Task: estimate the VASP (PBEsol) result for WS2:Ta (N_Ta = 10^18.5 cm⁻³, T_growth = 650 °C, anion share = 0.3).
Answer: log10 of the holes per cm³ 17.94, acceptor level 0.110 eV, log10 of the solubility per cm³ 20.71 and supersaturation -0.968 eV

Q: What does VASP (PBEsol) give for (Li, Cl) co-doped ZnSe–48% ZnS (10^17.55 cm⁻³ Li, 10^16 cm⁻³ Cl) grown at 1000 °C and anion share 1?
A: The log10 of the holes per cm³ is 17.77, the log10 of the solubility per cm³ is 20.76 and the supersaturation is -0.471 eV.